Formula & Space group & System & Theory & Remark & Result \\
\hline
Rb2NaHgF6(100) surface & I4/m & film thickness 12.3 Å & DFT (PBEsol) & - & workfunction 7.10 eV \\
Zr2NbAg(110) surface & P4/mmm & film thickness 9.6 Å & DFT (PBEsol) & - & workfunction 4.12 eV \\
ZrTiZn4 & F-43m & In substituting for Zn, 1 in 16 & SOGGA11 & doubtful: it includes the strain energy of another functional's geometry & energy of substitution 0.32 eV \\
In5AlAs6(10-10) surface & P31m & film thickness 12.7 Å & DFT-LDA & - & ionization potential (IP) 5.17 eV \\
HgZnSTe & Cm & - & Stillinger-Weber (force field) & - & modulus of rigidity (Hill average) 20.93 GPa; Hill Young's modulus EH 56.55 GPa; max. Γ phonon freq. (computed cell) 413.9 cm⁻¹; νH 0.351; polycrystalline longitudinal sound velocity 3.687 km/s; polycrystalline transverse sound velocity 1.766 km/s \\
2H-tin(IV) sulfide & - & B dopant on a Sn site (BSn), sublattice concentration 1/9 & r2SCAN meta-GGA & - & total spin magnetic moment of the cell 1 μ_B; max. atomic spin moment ms 0.261 μ_B \\
Ti4N & Pm-3m & neutral N monovacancy (VN), N-rich environment, 35 atoms per supercell & r2SCAN meta-GGA & - & formation energy E_f 4.51 eV \\
Zr3GeN2 & P63/mmc & Hf substituting for Zr (3-fold site), 1 in 18 & DFT (PBEsol) & - & energy of substitution 0.17 eV \\
orthorhombic Ti3Sn(010) surface & - & film thickness 15.6 Å & MACE-MPA-0 (machine-learned potential) & - & specific surface energy 1.42 J/m2 \\
TaNbWMo & Cmm2 & Zr substituting for Ta, 1 in 9 & r2SCAN meta-GGA & - & energy of substitution 0.81 eV \\
La6AgAu3 & Amm2 & - & MACE-MPA-0 (machine-learned potential) & - & max. Γ phonon freq. (computed cell) 94.54 cm⁻¹; ΔE_mix vs. I4/mmm La3Au2 and I4/mmm La3Ag2 0.454 meV/atom \\
TaVSi & Pnma & (001) surface, 7.8 Å film & r2SCAN meta-GGA & - & workfunction 4.44 eV \\
Nb6Mo5Cu & Immm & - & PET-OMat-S (machine-learned potential) & - & modulus of rigidity (Hill average) 63.27 GPa; Hill Young's modulus EH 171.6 GPa; νH 0.356; polycrystalline longitudinal sound velocity 5.578 km/s; polycrystalline transverse sound velocity 2.636 km/s; θD^el 345.3 K \\
GeCr2VS6 & R3 & - & r2SCAN meta-GGA & - & DOS within ~0.4 eV of EF 0.259 states/eV per atom; electron spin polarization in an energy window around EF 37.00 %; max. atomic spin moment ms 2.945 μ_B \\
Ba3Ga2 & P4/mbm & neutral Ba monovacancy (VBa) (15-fold site), Ba-rich environment, 40 atoms per supercell & r2SCAN meta-GGA & - & formation energy E_f 1.67 eV \\
Sc2IrCo & Fm-3m & (110) surface, 6.7 Å film & HSE06 hybrid DFT & - & computed energy gap 0.00 eV \\
Ta2PdSe6 & C2/m & Cl dopant on a Se site (ClSe) (site 3 of 3), sublattice concentration 1/30 & r2SCAN+D3(BJ) & - & lattice parameter a 12.55 angstrom; b lattice parameter 3.386 angstrom; cell length c 10.47 angstrom; average distance from the dopant site to its 3 nearest neighbors 2.668 angstrom; atomic volume change ΔΩ/Ω0 -0.170 % \\
AuAg4 & - & (10-11) surface slab, ~10 Å thick ({733} of the parent cubic lattice) & HSE06 hybrid DFT & - & workfunction 4.25 eV \\
Y8BTe4S3 & R-3m & Se dopant on a S site (SeS), sublattice concentration 1/6 & r2SCAN meta-GGA & - & lattice parameter a 8.147 angstrom; cell length c 21.02 angstrom; average distance from the dopant site to its 6 nearest neighbors 2.863 angstrom; atomic volume change ΔΩ/Ω0 0.840 % \\
PdAuAl4 & - & (101) surface slab, roughly 14 Å in thickness, a {111} face of the cubic parent, outermost aluminum substituted with gallium & DFT (PBEsol) & - & workfunction 4.48 eV \\
La2CuZnSi2(11-20) surface & P-6m2 & film thickness 4.2 Å & AM05 & - & DOS within ~0.2 eV of EF 0.871 states/eV per atom \\
YHfCu4(110) surface & P4/mmm & film thickness 9.4 Å & r2SCAN meta-GGA & - & DOS within ~0.2 eV of EF 0.596 states/eV per atom \\
ordered Mg0.5Cd0.5O(010) surface & Pmmn & film thickness 9.0 Å & DFT (PBEsol) & - & ionization potential (IP) 5.07 eV \\
YbVO3(001) surface & Pnma & film thickness 10.3 Å & HSE06 hybrid DFT & - & computed energy gap 0.00 eV \\
BaCdOPo(11-20) surface & P63mc & film thickness 11.1 Å & r2SCAN+D4 & - & ionization potential (IP) 4.66 eV \\
Y3NiCu2Al3 & P-62m & - & r2SCAN meta-GGA & - & lattice parameter a 6.972 angstrom; cell length c 4.012 angstrom; volumetric mass density 5.246 g cm⁻³; avg. NN distance rNN 2.709 angstrom; minimum distance between any two atoms 2.562 angstrom \\
ZrZn3(0001) surface & P63/mmc & film thickness 8.6 Å & DFT-LDA & - & DOS within ~0.2 eV of EF 0.564 states/eV per atom \\
KCaSbI6 & P312 & (11-20) surface, 11.8 Å film & DFT (PBEsol) & - & ionization potential (IP) 6.19 eV \\
Pd8AgZn2(100) surface & C2/m & film thickness 6.5 Å & r2SCAN+SOC & doubtful: the average over energy may be far from the value at the Fermi level itself, and can even change the other way & DOS within ~0.2 eV of EF 0.810 states/eV per atom \\
MgPd7Te2 & I4/mmm & neutral interstitial Pd (Pd(i)), 30-atom supercell & DFT (PBEsol) & - & DOS within ~0.4 eV of EF 0.461 states/eV per atom \\
KCuSiC & P4mm & - & v2-sregTM & - & direction-averaged hole mass mh (harmonic mean) 0.852 m₀ \\
MoPd2Au2 & P-3m1 & - & r2SCAN meta-GGA & - & lattice parameter a 2.805 angstrom; cell length c 11.81 angstrom \\